Computed values

1. alpha-quartz SiO2 (P3_221), substitutional P on the Si site complexed with substitutional P on the Si site, net spin 0 μB at charge +2 and 1 μB at charge +1: r²SCAN (remark: one charge is never the lowest (negative U); the pair isn't bound at some charges; such values missed their lab check) lattice relaxation energy in charge state +2, starting from the relaxed structure of charge state +1 3.60 eV
2. m-HfO2, substitutional N on the O site complexed with substitutional N on the O site, on the O site with 4 Hf neighbours at a mean 2.20 Å and the O site with 4 Hf neighbours at a mean 2.20 Å, net spin 1 μB at charge -1 and 0 μB at charge -2, in a metastable form at charge -2: HSE (remark: one charge is never the lowest (negative U); the pair isn't bound at some charges; such values missed their lab check) lattice relaxation energy in charge state -1, starting from the relaxed structure of charge state -2 1.00 eV, Huang–Rhys factor on the q = -1 potential energy surface, starting from the q = -2 structure 30, accepting-mode phonon energy ħΩ for charge state -1, along the -1/-2 configuration coordinate 27 meV, lattice relaxation energy in charge state -2, starting from the relaxed structure of charge state -1 1.16 eV, Huang–Rhys factor on the q = -2 potential energy surface, starting from the q = -1 structure 32, accepting-mode phonon energy ħΩ for charge state -2, along the -1/-2 configuration coordinate 31 meV
3. diamond cubic Si (Fd-3m), Fe on Si's site: r2SCAN with HSE06 band edges (remark: a lower state may be missing; unreliable, as a larger cell changes the relaxation energy greatly; this method missed its lab check on levels) relaxation energy for electron capture in charge state +1 0.12 eV, average vibrational quantum for electron capture by a centre of charge +1 40 meV
4. theta-Al2O3, substitutional Si on the Al site, on the Al site with 4 O neighbours at a mean 1.77 Å, net spin 0 μB at charge +1 and 1 μB at charge 0: DD-r2SCAN (remark: one charge is never the lowest (negative U); from an extrapolated curve; such values missed their lab check) lattice relaxation energy in charge state 0, starting from the relaxed structure of charge state +1 2.69 eV, Huang–Rhys factor on the q = 0 potential energy surface, starting from the q = +1 structure 38